Within r2SCAN+SOC, Na2SrCeS4 (P2/m) is found to have a r2SCAN+SOC band gap of 1.02 eV.

Within r2SCAN+SOC, ZrTiSnO6 (No. 102) is found to have a r2SCAN+SOC band gap of 2.51 eV.

Bi14CrO24 (No. 1) was studied in r2SCAN+SOC, where its r2SCAN+SOC band gap equals 2.40 eV.

Zn3As2O6 (P21/c) was studied in r2SCAN+SOC, where its r2SCAN+SOC band gap equals 4.17 eV.

Within r2SCAN+SOC, Cd2Ta2O7 (No. 227) is found to have a r2SCAN+SOC band gap of 2.63 eV. In the lab, Cd2Ta2O7 (Fd-3m) shows a band gap of 3.35 eV.

Within r2SCAN+SOC, NaMgCoH6 (No. 216) is found to have a r2SCAN+SOC band gap of 2.69 eV.

Within r2SCAN+SOC, NaSc(CN2)2 (No. 60) is found to have a r2SCAN+SOC band gap of 3.45 eV.

Within r2SCAN+SOC, K2NiF4-type K2ZnF4 is found to have a r2SCAN+SOC band gap of 5.10 eV.

Within r2SCAN+SOC, Sc3C2Br (P63/mmc) is found to have a r2SCAN+SOC band gap of 0.83 eV.

Within r2SCAN+SOC, Fr2RbTlCl6 (No. 225) is found to have a r2SCAN+SOC band gap of 3.04 eV.

Cs3ScSe3 (No. 12) was studied in r2SCAN+SOC, where its r2SCAN+SOC band gap equals 2.57 eV.

Within r2SCAN+SOC, LiTeO2Br (No. 11) is found to have a r2SCAN+SOC band gap of 2.86 eV.

Within r2SCAN+SOC, KNaCaSn (F-43m) is found to have a r2SCAN+SOC band gap of 0.93 eV.

C10H5ClO3 (No. 2) was studied in r2SCAN+SOC, where its r2SCAN+SOC band gap equals 2.78 eV.

Rb2TlAcF8 (No. 10) was studied in r2SCAN+SOC, where its r2SCAN+SOC band gap equals 3.84 eV.

Within r2SCAN+SOC, RuMo2Se4 (No. 1) is found to have a r2SCAN+SOC band gap of 0.55 eV. When RuMo2Se4 (Chevrel phase, R-3) is measured, the band gap is 1.3 eV.